Formula, Symmetry, System, Method, Remark, Result
wurtzite Al0.75Sc0.25N:Zr with 6.25% cation-site substitution and 2.08% of cation sites vacant for charge compensation, -, "stress-free, one Al32Sc12Zr3N48 SQS, most favourable unconstrained ferroelectric reversal path identified in a cell of 48 f.u.", HSE06 on r²SCAN+rVV10 geometries, not checked against measurements, polarisation switching barrier 50.1 meV per formula unit
AlN(10-10) with NH2 and H coadsorbed one per site on all first-layer Al and N atoms respectively, -, "band of the antisymmetric deformation of CH3 bonded to C (mixed with the antisymmetric deformation of CH3 bonded to N; scissor of CH2 bonded to C and N; 5 modes per cell) at the reacting site after the step N-H* + Hf(NEtMe)4 → N-Hf(NEtMe)3* + HNEtMe, A_cell = 0.9 nm²", r²SCAN+rVV10, noisy force constants; the product may have lower forms, harmonic vibrational frequency (intensity-weighted average) 1470 cm-1; harmonic vibrational frequency upon H-to-D isotopic substitution 1056 cm-1
OH-terminated amorphous HfO2 (6.7 OH nm⁻²), -, "reaction Hf(NMe2)4 → HfC8H24N4(H)* (in which the surface's O-H bond parts, with what it took from the surface in brackets; Hf(NMe2)4 = tetrakis(dimethylamido)hafnium) at a full inhibitor layer of trimethoxy(phenyl)silane (bound by SiPh(OMe)3 + H* → SiC8H11O2* + CH4O; 2.5 per nm²), less one molecule per cell,, slab cell with a surface area of 1.19 nm²", HSE06-D3(BJ)//r²SCAN+rVV10, "not checked against measurements; a product has no bond to the surface, and might desorb; one patch of a glass that a learned potential made; the reference layer relaxed to a lower form", "reaction energy with the products still adsorbed, referenced to the separated reactants -0.47 eV"
an isolated pair of neutral P and K atoms, -, "lowest electronic state found, head-on collision, by centre-of-mass energy", scalar-relativistic ωB97M-V, not checked against measurements, r_min at 1000 eV 0.4373 Å; r_min at 3000 eV 0.2762 Å
reaction Al(CH3CH(CH2)CH3)(EtCp)* → Al(EtCp)* + CH3CH(CH2)CH3* on Al/Co-terminated CoAl(110), -, -, optB88-vdW//rev-vdW-DF2, the same calculation in rev-vdW-DF2 missed its lab check; the program warned about an electronic state, transition-state energy relative to the adsorbed reactant 1.00 eV
gas-phase reaction Cu(iPr-amd)2 + H2O → Cu(OH)(iPr-amd) + HiPr-amd, -, "iPr-amd: N,N'-diisopropylacetamidinato", transition-state theory on ωB97M(2)//ωB97M-V, not checked against measurements; the saddle lies below the separated products; the reactants first form a complex; the barrier from the reactants' complex may be much higher, log10 of the effective first-order rate constant in s⁻¹ for 100 Pa of coreactant at 200 °C 4.8; log10 of the effective first-order rate constant in s⁻¹ for 100 Pa of coreactant at 300 °C 4.3; log10 of the effective first-order rate constant in s⁻¹ for 100 Pa of coreactant at 400 °C 3.9
ZrO2:Ba (3.12 cat%) in the monoclinic P21/c phase with compensating V_O on 1.56% of sites, -, "epitaxially strained to the (001) plane of the polar phase at +1% biaxial strain, in its own lowest-energy orientation, single Zr31BaO63 SQS", r²SCAN+rVV10, not checked against measurements, "tr(ε^S)/3 (static, relative) 20.9; static εzz at fixed strain, z along the film normal, the long axis along z and the twofold axis normal to z 17.5; average high-frequency dielectric constant ε∞ 4.90; smallest principal component of the clamped static dielectric tensor 17.1; intermediate principal static dielectric constant at constant strain 22.8; highest principal component of the static clamped-strain permittivity 23.0"
the reaction Al(iPr-amd)(CH3)2* → Al(iPr-amd)(CH3)* + CH3* on Al-terminated θ-CuAl2(001), -, "iPr-amd: N,N'-diisopropylacetamidinate", RPBE//rev-vdW-DF2, "the barrier may be too low, as DFT didn't follow the whole path; the top lies below the separated reactants or products", energy of the activated complex relative to the reactant in the gas phase 1.24 eV
Al(CH3)2* + TaI5* -> Al(CH3)2I* + TaI4* on Al-terminated Al3Ta (110), -, -, RPBE//rev-vdW-DF2, this method puts whole depositions too far uphill, ΔE_rxn (species adsorbed separately) -1.46 eV
PH3 elimination from gaseous Ni(CO)(PH3)⁺ yielding Ni(CO)⁺, -, -, ωB97M-V//ωB97X-D3(BJ), "not checked against measurements; unsure, as CCSD(T) disagrees; the double hybrid and the other functionals disagree", dissociation energy at 0 K 2.12 eV
isolated neutral Al–Y atom pair, -, "lowest state identified, atoms colliding head-on, vs. initial relative kinetic energy", scalar-relativistic Hartree-Fock, not checked against measurements, r_min at 1000 eV 0.508 Å; r_min at 3000 eV 0.3322 Å
cubic diamond (carbon), -, "substitutional Bi atom, charge +1, defect conc. 1E20 cm-3, w/o free-carrier scattering", PBEsol (partly with r²SCAN force constants) + T-matrix and Boltzmann transport, "the same calculation in r2SCAN missed its lab check on dopants that give free carriers; from a small supercell, whose images affect the defect strongly", phonon thermal conductivity at room temperature with the defect's mass mismatch but unchanged force constants 488 W m-1 K-1; κ_lat at room temperature with the defect modeled as a pure force-constant perturbation 866 W m-1 K-1
Ru(acac)2(CO)2 adsorbed on Ru(0001) precovered with 15.7 Si per nm², -, "1.59 nm² cell, acac: acetylacetonate", r²SCAN+rVV10//rev-vdW-DF2, the same calculation in rev-vdW-DF2 missed its lab check on clean surfaces; the search may have missed a lower arrangement of the layer, adsorbate binding energy (negative = attractive) -0.90 eV
"Ru/GaN(10-10) (single adatom, bare surface)", -, unreacted with the surface, r²SCAN+rVV10, this method missed its lab check, energy required to remove the adatom from the surface to vacuum as a free atom 2.98 eV
SiHBr bound to the silicon-terminated (10-11) face of hexagonal-phase MoSi2, -, -, RPBE//rev-vdW-DF2, the same calculation in rev-vdW-DF2 missed its lab check, formation energy w.r.t. SiH4(g) + HBr(g) + H2(g) -1.07 eV
elementary step Rh(CH3)F5* + H* → RhF5* + CH4* on Rh(111), -, -, r²SCAN+rVV10//rev-vdW-DF2, "the same calculation in rev-vdW-DF2 missed its lab check; the energy of spin polarization is rev-vdW-DF2's; may be too high, as its change with spin is borrowed; the saddle is only one stage's, and another may be higher; a much lower path may exist; DFT didn't follow the whole path; the slab's lower magnetic state isn't used", activation barrier from reactants adsorbed at infinite separation 1.17 eV
amorphous InGaZnO4, -, "O atom (bonded to 1 Ga and 3 Zn; 2.74 Å from the defect) at an O vacancy (charge +2; the missing O was bonded to 1 In, 1 Ga and 1 Zn; nearest metals In at 2.1 Å, Zn at 2.2 Å, Ga at 2.4 Å, Zn at 2.9 Å and Zn at 3.0 Å)", r2SCAN meta-GGA, "not checked against measurements; a learned potential made the glass; without the cell's charged background, about 0.2 eV higher per unit of positive charge; with the core hole its sign may differ", "initial-state O 1s binding energy relative to the average for oxygen in the defect-free film 0.41 eV; ΔEB(O 1s, initial state) with respect to the same site in the defect-free cell 0.24 eV"
aqueous cleavage of the Si-F bond of Si(OSiH3)3-F (a cluster model of fluorinated SiO2) by OH⁻, -, "3 additional explicit water molecules, 1 M etchant, associative mechanism", LC-ωPBE-D3(BJ)/SMD//B3LYP-D4, this method missed its lab check, "G_rel of the reactant complex (RC) at 25 °C, with the infinitely separated reactants set to zero 38.1 kJ/mol; Gibbs free energy of the intermediate (adduct) relative to the separated reactants at 25 °C -21.5 kJ/mol; ΔG of TS2 vs. separated reactants (Si–F cleavage, 25 °C) -11.9 kJ/mol; Gibbs free energy of the product complex relative to the separated reactants at 25 °C -30.1 kJ/mol"
amorphous In-Ga-Zn oxide (In:Ga:Zn = 1:2:1), -, "13 O atoms (those within 4 Å of the defect) at interstitial H (charge -1; as H on metal; nearest metals Zn at 1.5 Å, Ga at 2.1 Å, In at 3.3 Å, Zn at 3.4 Å and Ga at 3.5 Å)", r2SCAN meta-GGA, "not checked against measurements; a learned potential made the glass; usually not the lowest form at this charge; includes a lasting rearrangement of the glass; without the cell's charged background, about 0.2 eV higher per unit of positive charge", mean initial-state O 1s core-level shift (CLS) in binding energy vs. the same atoms without the defect 0.09 eV
Os, P63/mmc, r2SCAN structure, HSE06 hybrid DFT, -, "ballistic-limit conductance per cross-sectional area, current crossing the (0001) plane 1.41 ×10¹⁵ S/m²; ballistic-limit conductance per cross-sectional area, current crossing the (10-10) plane 1.08 ×10¹⁵ S/m²; ballistic-limit conductance per cross-sectional area, current crossing the (11-20) plane 1.14 ×10¹⁵ S/m²; ballistic-limit conductance per cross-sectional area, current crossing the (10-11) plane 1.30 ×10¹⁵ S/m²"
SiH3 elimination from gaseous Co(SiH3)(CO)3⁺ yielding Co(CO)3⁺, -, -, ωB97M-V//ωB97X-D3(BJ), not checked against measurements; far from the other functionals; the double hybrid and the other functionals disagree, dissociation energy at 0 K 1.72 eV
indium-vacancy–hydrogen complex near the interface of an amorphous Al2O3 film on amorphous In3GaZn2O8, -, distance from interface 1 into the amorphous In3GaZn2O8: 2.3 Å, HSE06 hybrid DFT, one site in one model; the passivant doesn't stay bonded at the defect, "total spin magnetic moment (q = +1) 1 Bohr magnetons; d(H–O), shortest bond of the H atom, q = +1 0.976 Å; IAO charge of the H atom, charge state +1 0.39 e; maximum Hirshfeld spin moment on a single atom (O), charge state +1 0.53 Bohr magnetons"
"Ru/TiN(100) (single adatom, bare surface)", -, -, transition-state theory on rev-vdW-DF2 with r²SCAN+rVV10's prefactor, the same calculation in r2SCAN+rVV10 missed its lab check on barriers, jump rate per path along the easiest diffusion direction at 25 °C 7.8e+06 s⁻¹; jump rate per path along the easiest diffusion direction at 100 °C 9.2e+07 s⁻¹; jump rate per path along the easiest diffusion direction at 250 °C 1.5e+09 s⁻¹; jump rate per path along the easiest diffusion direction at 400 °C 7.4e+09 s⁻¹
polar o-phase (Pca21) Hf0.75Zr0.25O2 containing uncompensated O vacancies at a site concentration of 3.12%, -, "zero external stress, single Hf24Zr8O62 SQS cell, concerted ferroelectric switching by O migration across the cation layers via Pbcm", r2SCAN meta-GGA, not checked against measurements, polarisation switching barrier 156.2 meV per formula unit; E_reversed − E_initial (dopants fixed in place) 2.2 meV per formula unit; spontaneous polarization Ps (half the switched charge along c) 67.9 μC cm⁻²